RPBE//rev-vdW-DF2 run on CH2OH on N/Ti-terminated TiN(100) (remark: the same calculation in rev-vdW-DF2 missed its lab check) finished: formation energy referenced to gas-phase CH4, H2O and H2 = 1.93 eV
RPBE//rev-vdW-DF2 run on N(CH3)2 adsorbed on Si-terminated tetragonal MoSi2(112) precovered with 15.7 Si per nm², 1.65 nm² cell (remark: the same calculation in rev-vdW-DF2 missed its lab check on clean surfaces; the surface itself rearranges; the layer rearranges into a lower form than its reference; the search may have missed a lower arrangement of the layer; the layer is metastable) finished: formation energy referenced to gas-phase CH4, NH3 and H2 = 1.26 eV
optB88-vdW//rev-vdW-DF2 run on Ti(CH3)2Cp adsorbed on Si-terminated C54-TiSi2(111) (remark: the same calculation in rev-vdW-DF2 missed its lab check; some starts fell apart, so it may be short-lived) finished: formation energy referenced to solid Ti and gas-phase CH4 and H2 = 5.28 eV
r2SCAN+rVV10//rev-vdW-DF2 run on adsorbed CH3CHC(O)CHCHCHC on Rh(111) (remark: the same calculation in rev-vdW-DF2 missed its lab check; the slab's lower magnetic state isn't used) finished: formation energy referenced to gas-phase CH4, H2O and H2 = 6.40 eV